WTeSe (P31c, No. 159); rev-vdW-DF2; mass per unit volume 9.02 g cm⁻³
ordered LuSb0.25As0.75 (R-3m, No. 166); r2SCAN+rVV10; mass per unit volume 9.09 g cm⁻³; energy above the convex hull of competing phases 15 meV per atom; cohesive energy per atom 5.35 eV per atom; N(EF) 0.13 per eV per atom
ScGaHfSe4 (P2_1/m, No. 11); r2SCAN+rVV10; mass per unit volume 5.93 g cm⁻³; energy above the convex hull of competing phases 92 meV per atom; cohesive energy per atom 4.91 eV per atom
AgMn14S14At (C2, No. 5); HSE; mass per unit volume 3.69 g cm⁻³; energy above the convex hull of competing phases 51 meV per atom
β-thallium indium disulfide; r2SCAN+rVV10; mass per unit volume 5.90 g cm⁻³; energy above the convex hull of competing phases 35 meV per atom; cohesive energy per atom 3.47 eV per atom
Ba4Zn3GeF16 (P1, No. 1); r²SCAN; mass per unit volume 5.01 g cm⁻³; energy above the convex hull of competing phases 50 meV per atom; cohesive energy per atom 4.60 eV per atom
Li5SbTe (P4/mmm, No. 123); r2SCAN+rVV10; mass per unit volume 3.42 g cm⁻³; energy above the convex hull of competing phases 29 meV per atom; cohesive energy per atom 2.81 eV per atom
Cu2Ti5O11 (P-1, No. 2); r2SCAN+U; mass per unit volume 3.87 g cm⁻³; energy above the convex hull of competing phases 69 meV per atom
AcNiGa (P4/nmm, No. 129); r²SCAN; mass per unit volume 8.44 g cm⁻³; energy above the convex hull of competing phases 69 meV per atom; cohesive energy per atom 4.15 eV per atom; N(EF) 0.70 per eV per atom
Be3B2O3N2 (R3m, No. 160); r²SCAN; mass per unit volume 3.22 g cm⁻³; cohesive energy per atom 6.42 eV per atom
Y16Si11Te (P-4, No. 81); r²SCAN; mass per unit volume 4.49 g cm⁻³; energy above the convex hull of competing phases 30 meV per atom; cohesive energy per atom 5.13 eV per atom; N(EF) 0.67 per eV per atom
Ir3In6Te (Fmm2); r²SCAN; mass per unit volume 11.00 g cm⁻³; energy above the convex hull of competing phases 6 meV per atom; cohesive energy per atom 4.11 eV per atom; N(EF) 0.31 per eV per atom
thallium(I) oxalate (Pbam, No. 55); r2SCAN+rVV10; mass per unit volume 6.76 g cm⁻³; energy above the convex hull of competing phases 54 meV per atom; cohesive energy per atom 5.08 eV per atom
ilmenite-type lithium tantalate (R-3, No. 148); r2SCAN+rVV10; mass per unit volume 7.12 g cm⁻³; energy above the convex hull of competing phases 58 meV per atom; cohesive energy per atom 6.63 eV per atom; vs measured: LiTaO3 (trigonal, R3c): density 7.45 g/cm³ (single crystal, 298 K)
IrGaSn2 (Cmce, No. 64); r²SCAN; mass per unit volume 9.96 g cm⁻³; energy above the convex hull of competing phases 85 meV per atom; cohesive energy per atom 4.34 eV per atom; N(EF) 0.30 per eV per atom
CuCrO4 (P-1); r2SCAN+U+rVV10; mass per unit volume 4.06 g cm⁻³; energy above the convex hull of competing phases 17 meV per atom